Computed values

compound  space group  system  theory  remark  result
elementary step N2H4(ad) → NH2NH(ad) + H(ad) on acac-modified Rh(111) (ligand density 1.9 nm⁻²)  -  1.57 nm² cell, acac: acetylacetonate  RPBE//rev-vdW-DF2  the barrier may be too high, as the path starts above the reactants' lowest state; any barrier to entering the layer is left out  saddle-point energy with respect to the gaseous reactant 0.41 eV
isolated Co_ad on Cu(111) (biaxial tension, ε = 1.5%)  -  -  transition-state theory on PBEsol with r2SCAN+rVV10's prefactor  not checked against measurements; only a scale, as the barrier is under 3 kT  rate constant k_hop(25 °C) per path, easiest direction 2.5e+11 s⁻¹; rate constant k_hop(100 °C) per path, easiest direction 3.9e+11 s⁻¹; rate constant k_hop(250 °C) per path, easiest direction 6.3e+11 s⁻¹; rate constant k_hop(400 °C) per path, easiest direction 8.3e+11 s⁻¹
titanium silicide Ti5Si3  P63/mcm  Ti excess of 0.2 at.%  r2SCAN + dilute-defect thermodynamics  this method missed its lab check on diffusion in compounds; uses lower magnetic states in which it wasn't relaxed  total effective activation energy for diffusion perpendicular to the c axis by vacancy pairs (divacancies) at 300 °C, formation plus migration 5.96 eV
Si–O bond cleavage by HF in the low-k organosilicate cluster model Si(CH3)(OH)2-OSiH3 in aqueous solution  -  3 added explicit waters, c(etchant) = 1 mol/L, along the associative path  ωB97M-V/C-PCM//B3LYP-D4  this method missed its lab check; in ωB97M-V/SMD it lies below a neighboring minimum, so is no barrier from that side  relative free energy of the second transition structure (H transfer) at 25 °C, with the sum of the isolated reactants set to zero 61.1 kJ mol⁻¹; Gibbs free energy of TS3 (Si-O bond cleavage) relative to the separated reactants at 25 °C 42.0 kJ mol⁻¹